Within SevenNet-0 (machine-learned potential), the (100) face of SrMgPdSi2 (I-4m2) (slab thickness = 6.3 Å) is found to have a surface energy per unit area of 0.77 J/m2.
Within r2SCAN meta-GGA, the (100) surface of Pd5Zn2Si (Pbam) (8.1 Å film) is found to have a D(E) averaged from about 0.2 eV below to about 0.2 eV above EF of 0.367 states/eV per atom.
The (100) face of Sr2CuGaO3S (P4/nmm) (slab thickness = 3.8 Å) was studied in r2SCAN+D4 (remark: doubtful: it includes the strain energy of another functional's geometry), where its surface energy per unit area equals 1.03 J/m2.
Within r2SCAN meta-GGA, the point defect Mg(Cd) (q = 0) (site 2 of 2) in ordered Mg0.375Cd0.375Zn0.25O (Amm2) (cell size N_atoms = 32) is found to have an average nearest-neighbor outward relaxation at the defect site of -0.141 Å and a maximum change in position of a host atom of 0.322 Å.
The (100) face of ordered Mg0.5Zn0.5O (Pmma) (slab thickness = 6.4 Å) was studied in MACE-MPA-0 (machine-learned potential), where its surface energy per unit area equals 0.75 J/m2.
The (100) face of RuNi4Al5 (C2/m) (slab thickness = 17.8 Å) was studied in r2SCAN+rVV10, where its work function equals 4.45 eV.
Within HSE06 hybrid DFT, the point defect P(Se) (site 5 of 6) in ordered Mg0.5Cd0.5Se (P3m1) (1 in every 24 substituted) is found to have a calculated largest spacing between adjacent energy levels near the Fermi level of 1.049 eV, a calculated electronic gap between occupied and empty levels of 0.787 eV, a net spin magnetic moment per cell of 1 μB and a largest single-site spin moment (m_max) of 0.464 μB.
The point defect Al(Li) in MgLi3 (Pm-3m) (1 in every 24 substituted) was studied in DFT-LDA, where its D(E) averaged from about 0.4 eV below to about 0.4 eV above EF equals 0.408 states/eV per atom.
YNb2Pd9 (I4/mmm) was studied in AM05, where its D(E) averaged from about 0.4 eV below to about 0.4 eV above EF equals 0.475 states/eV per atom.
The point defect Ag(Ta) in Ta2AlC MAX phase (1 in every 16 substituted) was studied in PET-MAD-S 1.6 (machine-learned potential), where its energy of substitution equals 3.16 eV.
Within DFT (PBEsol), the point defect Co(Al) in Y3AlN (Pm-3m) (1 in every 7 substituted) is found to have a D(E) averaged from about 0.4 eV below to about 0.4 eV above EF of 0.550 states/eV per atom, a spin polarization near the Fermi level of -9.71 %, a net spin magnetic moment per cell of 0.679 μB and a largest single-site spin moment (m_max) of 1.446 μB.
Within BEEF-vdW, AlB2-type molybdenum diboride is found to have a D(E) averaged from about 0.4 eV below to about 0.4 eV above EF of 0.507 states/eV per atom.